Computed values

Within PBE0-D3(BJ)/SMD//B3LYP-D4 with no outer waters, complex formation in water (C₂H₆O₇P₂²⁻ + [Fe(H₂O)₆]³⁺ ⇌ [Fe(C₂H₇O₇P₂)(OH)(H₂O)₄]⁺ + H₂O) (ligand, in any protonation state: 1-hydroxyethane-1,1-diphosphonate) (remark: the same calculation in ωB97M-V/SMD missed its lab check; the method's mean absolute error on like measurements is 8.8 log units) is found to have a lg K for complex formation at 25 °C of 25.8.
Within PBE0-D3(BJ)/SMD//B3LYP-D4 with 12 explicit outer waters, [Hg(H₂O)₆]²⁺(aq) + NH₃(aq) ⇌ [Hg(NH₃)(H₂O)₅]²⁺(aq) + H₂O (remark: the same calculation in ωB97M-V/SMD missed its lab check; the method's mean absolute error on like measurements is 2.2 log units) is found to have a lg K for complex formation at 25 °C of 10.5.
Within LC-ωPBE-D3(BJ)/SMD//B3LYP-D4 with no outer waters, the aqueous-phase ligand substitution [Ni(H₂O)₆]²⁺ + NO₂⁻ → [Ni(NO₂)(H₂O)₄]⁺ + 2 H₂O (ligand, in any protonation state: nitrite) (remark: the same calculation in ωB97M-V/SMD missed its lab check; the method's mean absolute error on like measurements is 8.8 log units) is found to have a lg K for complex formation at 25 °C of 5.1.
the aqueous equilibrium [Sc(H2O)7]³⁺ + C2O4²⁻ ⇌ [Sc(C2O4)(H2O)5]⁺ + 2 H2O (ligand, in any protonation state: oxalate) was studied in PBE0-D3(BJ)/SMD//B3LYP-D4 with 12 explicit outer waters (remark: the same calculation in ωB97M-V/SMD missed its lab check; the method's mean absolute error on like measurements is 2.2 log units), where its lg K for complex formation at 25 °C equals 14.2.
Within ωB97M-V/SMD//B3LYP-D4 with 12 explicit outer waters, Cl⁻ binding to [Bi(H₂O)₈]³⁺ in water to give [BiCl(H₂O)₇]²⁺ and H₂O (remark: this method missed its lab check; the method's mean absolute error on like measurements is 1.8 log units) is found to have a lg K for complex formation at 25 °C of 0.7 and a ΔG° of reaction at 25 °C of -4.2 kJ mol⁻¹.
Within PBE0-D3(BJ)/SMD//B3LYP-D4 with no outer waters, the binding of H₂NSO₃⁻ to [Cu(H₂O)₄]⁺ in water to form [Cu(H₂NSO₃)(H₂O)₃] and H₂O (ligand, in any protonation state: sulfamate) (remark: the same calculation in ωB97M-V/SMD missed its lab check; the method's mean absolute error on like measurements is 8.8 log units) is found to have a lg K for complex formation at 25 °C of 4.2.
[Pd(NH₃)₂(H₂O)₂]²⁺(aq) + NH₃(aq) ⇌ [Pd(NH₃)₃(H₂O)]²⁺(aq) + H₂O was studied in r2SCAN-D4/SMD//B3LYP-D4 with no outer waters (remark: the same calculation in ωB97M-V/SMD missed its lab check; the method's mean absolute error on like measurements is 8.8 log units), where its lg K for complex formation at 25 °C equals 12.0.
the aqueous complexation reaction [Ru(H₂O)₆]³⁺ + C₅H₇O₂⁻ = [Ru(C₅H₇O₂)(H₂O)₄]²⁺ + 2 H₂O (ligand, in any protonation state: acetylacetonate) was studied in ωB97M-V/SMD//B3LYP-D4 with no outer waters (remark: this method missed its lab check; the method's mean absolute error on like measurements is 8.1 log units), where its lg K for complex formation at 25 °C equals 29.1 and its ΔG° of reaction at 25 °C equals -166.0 kJ mol⁻¹.
the reaction [Fe(H₂O)₆]³⁺ + C₃H₃N₂⁻ ⇌ [Fe(C₃H₄N₂)(OH)(H₂O)₄]²⁺ + H₂O in aqueous solution (ligand, in any protonation state: imidazole) was studied in PBE0-D3(BJ)/SMD//B3LYP-D4 with no outer waters (remark: the same calculation in ωB97M-V/SMD missed its lab check; the method's mean absolute error on like measurements is 8.8 log units), where its lg K for complex formation at 25 °C equals 31.2.
[Co(C₃H₄N₂)(H₂O)₅]²⁺(aq) + C₃H₄N₂(aq) ⇌ [Co(C₃H₄N₂)₂(H₂O)₄]²⁺(aq) + H₂O (ligand, in any protonation state: pyrazole) was studied in r2SCAN-D4/SMD//B3LYP-D4 with no outer waters (remark: the same calculation in ωB97M-V/SMD missed its lab check; the method's mean absolute error on like measurements is 8.8 log units), where its lg K for complex formation at 25 °C equals 1.7.
[Ru(NH₃)(H₂O)₅]²⁺(aq) + NH₃(aq) ⇌ [Ru(NH₃)₂(H₂O)₄]²⁺(aq) + H₂O was studied in DLPNO-CCSD(T)/CBS//B3LYP-D4 plus ωB97M-V/SMD solvation with no outer waters (remark: the same calculation in ωB97M-V/SMD missed its lab check; the method's mean absolute error on like measurements is 9.5 log units), where its lg K for complex formation at 25 °C equals 9.1.
the aqueous equilibrium [Hg(NH3)2(H2O)2]²⁺ + NH3 ⇌ [Hg(NH3)3(H2O)2]²⁺ was studied in PBE0-D3(BJ)/SMD//B3LYP-D4 with 12 explicit outer waters (remark: the same calculation in ωB97M-V/SMD missed its lab check; the method's mean absolute error on like measurements is 2.2 log units), where its lg K for complex formation at 25 °C equals 2.6.
[In(H₂O)₆]³⁺ + C₂H₃N₃ ⇌ [In(C₂H₃N₃)(H₂O)₅]³⁺ + H₂O in water (ligand, in any protonation state: 1,2,4-triazole) was studied in ωB97M-V/SMD//B3LYP-D4 with no outer waters (remark: this method missed its lab check; the method's mean absolute error on like measurements is 8.1 log units), where its lg K for complex formation at 25 °C equals 1.5 and its ΔG° of reaction at 25 °C equals -8.5 kJ mol⁻¹.
Within ωB97M-V/SMD//B3LYP-D4 with 12 explicit outer waters, the aqueous equilibrium [Al(HO2)2(H2O)4]⁺ + HO2⁻ ⇌ [Al(HO2)3(H2O)3] + H2O (ligand, in any protonation state: peroxide) (remark: this method missed its lab check; the method's mean absolute error on like measurements is 1.8 log units) is found to have a lg K for complex formation at 25 °C of 4.9 and a ΔG° of reaction at 25 °C of -28.0 kJ mol⁻¹.
Within ωB97M-V/C-PCM//B3LYP-D4 with no outer waters, the aqueous complexation reaction [Ga(H₂O)₆]³⁺ + C₂H₄NO₂⁻ = [Ga(C₂H₄NO₂)(H₂O)₄]²⁺ + 2 H₂O (ligand, in any protonation state: acetohydroxamate) (remark: the same calculation in ωB97M-V/SMD missed its lab check) is found to have a lg K for complex formation at 25 °C of 37.6.
[Co(H₂O)₆]²⁺ + CO₃²⁻ = [Co(CO₃)(H₂O)₄] + 2 H₂O (aqueous) (ligand, in any protonation state: carbonate) was studied in PBE0-D3(BJ)/SMD//B3LYP-D4 with 12 explicit outer waters (remark: the same calculation in ωB97M-V/SMD missed its lab check; the method's mean absolute error on like measurements is 2.2 log units), where its lg K for complex formation at 25 °C equals 9.7.
the aqueous equilibrium [Ce(C2H4NO2)(H2O)7]²⁺ + C2H4NO2⁻ ⇌ [Ce(C2H4NO2)2(H2O)5]⁺ + 2 H2O (ligand, in any protonation state: glycinate) was studied in ωB97M-V/SMD//B3LYP-D4 with 12 explicit outer waters (remark: this method missed its lab check; the method's mean absolute error on like measurements is 1.8 log units), where its lg K for complex formation at 25 °C equals 2.3 and its ΔG° of reaction at 25 °C equals -13.1 kJ mol⁻¹.
the aqueous equilibrium [Ru(H2O)6]³⁺ + C2H3O3⁻ ⇌ [Ru(C2H3O3)(H2O)4]²⁺ + 2 H2O (ligand, in any protonation state: glycolate) was studied in ωB97M-V/SMD//B3LYP-D4 with 12 explicit outer waters (remark: this method missed its lab check; the method's mean absolute error on like measurements is 1.8 log units), where its lg K for complex formation at 25 °C equals 5.7 and its ΔG° of reaction at 25 °C equals -32.7 kJ mol⁻¹.
the aqueous-phase ligand substitution [Sn(H₂O)₅]²⁺ + C₃H₃N₂⁻ → [Sn(C₃H₄N₂)(OH)(H₂O)]⁺ + 3 H₂O (ligand, in any protonation state: imidazole) was studied in r2SCAN-D4/SMD//B3LYP-D4 with no outer waters (remark: the same calculation in ωB97M-V/SMD missed its lab check; the method's mean absolute error on like measurements is 8.8 log units), where its lg K for complex formation at 25 °C equals 23.0.
the reaction [Ru(H₂O)₆]³⁺ + C₇H₅N₂⁻ ⇌ [Ru(C₇H₆N₂)(OH)(H₂O)₄]²⁺ + H₂O in aqueous solution (ligand, in any protonation state: benzimidazole) was studied in LC-ωPBE-D3(BJ)/SMD//B3LYP-D4 with no outer waters (remark: the same calculation in ωB97M-V/SMD missed its lab check; the method's mean absolute error on like measurements is 8.8 log units), where its lg K for complex formation at 25 °C equals 34.0.
the aqueous ligand exchange [Ga(H₂O)₆]³⁺ + C₄H₂O₄²⁻ → [Ga(C₄H₂O₄)(H₂O)₄]⁺ + 2 H₂O (ligand, in any protonation state: maleate) was studied in ωB97M-V/SMD//B3LYP-D4 with 12 explicit outer waters plus a DLPNO-CCSD(T) correction found without them (remark: the same calculation in ωB97M-V/SMD missed its lab check; the method's mean absolute error on like measurements is 2.3 log units), where its lg K for complex formation at 25 °C equals 10.7.
Within r2SCAN-D4/SMD//B3LYP-D4 with no outer waters, the aqueous equilibrium [Zn(H2O)6]²⁺ + C4H4O6²⁻ ⇌ [Zn(C4H4O6)(H2O)5] + H2O (ligand, in any protonation state: L-tartrate) (remark: the same calculation in ωB97M-V/SMD missed its lab check; the method's mean absolute error on like measurements is 8.8 log units) is found to have a lg K for complex formation at 25 °C of 9.6.
the aqueous ligand exchange [Bi(H₂O)₈]³⁺ + SO₄²⁻ → [Bi(SO₄)(H₂O)₆]⁺ + 2 H₂O (ligand, in any protonation state: sulfate) was studied in ωB97M-V/SMD//B3LYP-D4 with 12 explicit outer waters (remark: this method missed its lab check; the method's mean absolute error on like measurements is 1.8 log units), where its lg K for complex formation at 25 °C equals 5.5 and its ΔG° of reaction at 25 °C equals -31.4 kJ mol⁻¹.
the aqueous equilibrium [CrF5(H2O)]²⁻ + F⁻ ⇌ [CrF6]³⁻ + H2O was studied in PBE0-D3(BJ)/SMD//B3LYP-D4 with 12 explicit outer waters (remark: the same calculation in ωB97M-V/SMD missed its lab check; the method's mean absolute error on like measurements is 2.2 log units), where its lg K for complex formation at 25 °C equals -2.1.
Within LC-ωPBE-D3(BJ)/SMD//B3LYP-D4 with no outer waters, the aqueous equilibrium [Ru(H2O)6]³⁺ + CH4N2S ⇌ [Ru(CH4N2S)(H2O)5]³⁺ + H2O (ligand, in any protonation state: thiourea) (remark: the same calculation in ωB97M-V/SMD missed its lab check; the method's mean absolute error on like measurements is 8.8 log units) is found to have a lg K for complex formation at 25 °C of 9.8.
Within r2SCAN-D4/SMD//B3LYP-D4 with 12 explicit outer waters, [In(H₂O)₆]³⁺ + C₃H₃NS ⇌ [In(C₃H₃NS)(H₂O)₅]³⁺ + H₂O in water (ligand, in any protonation state: thiazole) (remark: the same calculation in ωB97M-V/SMD missed its lab check; the method's mean absolute error on like measurements is 1.9 log units) is found to have a lg K for complex formation at 25 °C of 1.5.
the aqueous equilibrium [Ru(H2O)6]³⁺ + C4H4NO2⁻ ⇌ [Ru(C4H4NO2)(H2O)5]²⁺ + H2O (ligand, in any protonation state: succinimidate) was studied in PBE0-D3(BJ)/SMD//B3LYP-D4 with 12 explicit outer waters (remark: the same calculation in ωB97M-V/SMD missed its lab check; the method's mean absolute error on like measurements is 2.2 log units; a structure keeps a stray imaginary mode), where its lg K for complex formation at 25 °C equals 15.7.
the aqueous equilibrium [Co(H2O)6]³⁺ + C2H3O2⁻ ⇌ [Co(C2H3O2)(H2O)5]²⁺ + H2O (ligand, in any protonation state: acetate) was studied in PBE0-D3(BJ)/SMD//B3LYP-D4 with no outer waters (remark: the same calculation in ωB97M-V/SMD missed its lab check; the method's mean absolute error on like measurements is 8.8 log units), where its lg K for complex formation at 25 °C equals 18.5.
the aqueous complexation reaction [Ru(H₂O)₆]³⁺ + C₃H₆NO₂⁻ = [Ru(C₃H₆NO₂)(H₂O)₄]²⁺ + 2 H₂O (ligand, in any protonation state: L-alaninate) was studied in LC-ωPBE-D3(BJ)/SMD//B3LYP-D4 with no outer waters (remark: the same calculation in ωB97M-V/SMD missed its lab check; the method's mean absolute error on like measurements is 8.8 log units), where its lg K for complex formation at 25 °C equals 30.7.
Within r2SCAN-D4/SMD//B3LYP-D4 with 12 explicit outer waters, complex formation in water (SO₃²⁻ + [In(H₂O)₆]³⁺ ⇌ [In(SO₃)(H₂O)₅]⁺ + H₂O) (ligand, in any protonation state: sulfite) (remark: the same calculation in ωB97M-V/SMD missed its lab check; the method's mean absolute error on like measurements is 1.9 log units) is found to have a lg K for complex formation at 25 °C of 8.6.
the aqueous equilibrium [Ga(H2O)6]³⁺ + HO2⁻ ⇌ [Ga(HO2)(H2O)5]²⁺ + H2O (ligand, in any protonation state: peroxide) was studied in PBE0-D3(BJ)/SMD//B3LYP-D4 with no outer waters (remark: the same calculation in ωB97M-V/SMD missed its lab check; the method's mean absolute error on like measurements is 8.8 log units), where its lg K for complex formation at 25 °C equals 21.0.
the complexation equilibrium [Zn(H₂O)₆]²⁺ + Br⁻ ⇌ [ZnBr(H₂O)₅]⁺ + H₂O in water was studied in r2SCAN-D4/SMD//B3LYP-D4 with no outer waters (remark: the same calculation in ωB97M-V/SMD missed its lab check; the method's mean absolute error on like measurements is 8.8 log units), where its lg K for complex formation at 25 °C equals 6.2.